First-principles data

Compound	Symmetry	System	Method	Remark	Result
reaction Ru(cyclo[CH2CHCHCHCHCH])(PhEt)* → Ru(PhEt)* + cyclo[CH2CHCHCHCHCH]* on Ru(0001)	-	PhEt: ethylbenzene	rev-vdW-DF2	the saddle has no imaginary mode on a rigid slab; the barrier may be far too high, as the path may not begin at the reactant's lowest pose; DFT didn't follow the whole path	Ru-C distance in the transition state (breaking bond) 2.16 Å; net Bader charge on the adsorbate in the transition state -0.59 e; zero-point correction to the forward barrier -0.04 eV
polar o-HfO$_{2}$ with 3.12% of the cations replaced by Pb and 1.56% of the O sites left vacant as compensation	-	cell relaxed to zero stress, single Hf$_{31}$PbO$_{63}$ SQS, all units switched together through Pbcm, oxygen penetrating the cation planes	LDA	not checked against measurements	switching barrier 156.6 meV per formula unit; energy of the reversed state relative to the start, with the dopants left in place 0.0 meV per formula unit; spontaneous polarization (half the charge switched along c) 65.7 μC/cm²
beta-Si$_{3}$N$_{4}$	-	N vacancy adjacent to Si on the N site, charge +1, spin 1/2, on the N site with 3 Si at a mean 1.73 Å and the N site with 3 Si at a mean 1.74 Å, about C1 symmetry, nucleus: N with 3 Si at 1.71 to 1.73 Å, 1.73 Å from the atom with the most spin	HSE06	-	isotropic ¹⁴N hyperfine coupling a 19.5 MHz; axial ¹⁴N hyperfine coupling b (A∥ = a + 2b) 2.46 MHz; quadrupole coupling eQVzz/h of ¹⁴N -2.14 MHz; field-gradient asymmetry η 0.07; net spin on the atom (in its Voronoi cell) 0.051 electrons; net s spin on the atom (in its PAW sphere) 0.007 electrons
La on Si's site in a stack of amorphous SiO2 between W(110) electrodes with 1.8 more O per nm²	-	9.5 Å from the electrode's outer plane at interface 1, in the amorphous SiO2, at a site bonded to 4 O, 8.8×10¹³ per cm²	r2SCAN	one site in one model	charge state at the electrode's Fermi level -1 e; number of Bader electrons that the electrode gains from the defect -0.39; Bader charge of the La atom 2.20 e; length of the La atom's shortest bond, to O 2.22 Å
wurtzite AlN alloyed with Li and Hf at 8.33% and 16.7% of the cation sites, respectively	-	fully relaxed, single Al$_{36}$Hf$_{8}$Li$_{4}$N$_{48}$ SQS	r2SCAN	not checked against measurements	lattice constant a 3.212 Å; lattice constant c 5.006 Å
N_O in a-In$_{2}$O$_{3}$	-	O site, originally CN = 3 with r(O–In) = 2.04, 2.05, 2.10 Å	DD-PBE0	a learned potential made the glass; not checked against measurements, and a related check on crystals missed; one site in one model; may include the glass's own relaxation	transition level below conduction band (+1/-1) 0.35 eV; transition level above valence band (+1/-1) 2.40 eV
SiBCN (amorphous, 8 at% H, model formula Si$_{28}$B$_{24}$N$_{54}$C$_{8}$H$_{10}$)	-	reaction Si-C + NH3 → Si-NH2 + H-C of one molecule with one Si-C bond, 1.93 Å bond selected for a low-energy activated complex, first shell of 3 N and 1 C for the attacked Si, 2 B and 2 Si for the leaving C, Si–C–neighbor angles 95°, 112°, 129°	r²SCAN+rVV10	barely checked against measurements; the glass is a bond-switching model; this glass's gap and easiest reactions may be those of defects; probably about 0.2 eV too low, to judge by coupled cluster on molecules	transition-state energy (relative to the free gas and the empty glass) 0.40 eV; activation barrier (from the molecule's lowest state beside the bond) 1.22 eV
gaseous ZnH	-	name: zinc monohydride	r²SCAN-D4//ωB97X-D3(BJ)	not checked against measurements	vertical ionization energy 8.15 eV; adiabatic ionization energy 8.11 eV; vertical electron affinity 0.64 eV; adiabatic electron affinity 0.74 eV; anion vertical detachment energy 0.83 eV
gas-phase dissociation HfCp2(NH2) → HfCp(NH2) + Cp	-	-	r²SCAN-D4//ωB97X-D3(BJ)	not checked against measurements	bond dissociation energy at 0 K 4.66 eV
alpha-quartz SiO$_{2}$	P3$_{2}$21, no. 154	Se incorporated on the O sublattice, charge -1, spin 1/2, about C1 symmetry, nucleus: O with 2 Si at 1.61 to 1.62 Å, 4.97 Å from the atom with the most spin	DD-PBE0 on HSE06 geometries	this charge is never the stable one	isotropic ¹⁷O hyperfine coupling a -11.2 MHz; axial ¹⁷O hyperfine coupling b (A∥ = a + 2b) -1.20 MHz; quadrupole coupling eQVzz/h of ¹⁷O -5.93 MHz; net spin on the atom (in its Voronoi cell) 0.016 electrons
RhF$_{5}$	P2$_{1}$/c, no. 14	-	r²SCAN+rVV10//rev-vdW-DF2	open d shells are described poorly without a U; only collinear orders in a small cell were searched	net magnetic moment per formula unit 2 μB; largest atomic moment 1.18 μB
gaseous LuBr	-	name: lutetium monobromide	ωB97X-D3(BJ)	-	zero-point energy 0.015 eV; harmonic wavenumber 246 cm-1
amorphous Al$_{2}$O$_{3}$ with 7.2 OH per 100 Å² of surface	-	reaction CHO2* + H* → H2 + CO2* at a full inhibitor layer of HCOOH (bound by HCOOH + OH* → CHO2* + H2O; 4.5 per nm²), in-plane cell area 1.11 nm²	ωB97M-V//r²SCAN+rVV10	r2SCAN+rVV10 missed its lab check on layers' densities and losses; a product that is written as adsorbed lies loose; one patch of a glass that a learned potential made; other bonds change too; the initial surface has a lower form; the slab has a lower form	reaction energy (to the separated products) 1.04 eV
midpoint of the 1/6[11-2](111) slip path in a random fcc Cu$_{0.917}$Pt$_{0.083}$ alloy	-	solute atoms not allowed to segregate	PBEsol on r²SCAN geometries	not checked against measurements	generalized stacking fault energy 191 mJ/m²
γ-InSe	R3m	interstitial C	DD-RSH-CAM	a lower state may be missing; a charge may not be stable; this method missed its lab check	transition level above valence band (+1/0) 0.11 eV; transition level below conduction band (+1/0) 1.33 eV
ClF$_{3}$ on mono-H-terminated Ge(100)-(2×1), both dimer atoms carrying one H each	-	coverage 0.78 per nm², reacted: split into FCl (on H) and 2 × F (on Ge), 2 Cl-F bonds opened	rev-vdW-DF2//r²SCAN+rVV10	not checked against measurements; other products may be lower	reactive adsorption energy from the gas (negative if exothermic) -4.93 eV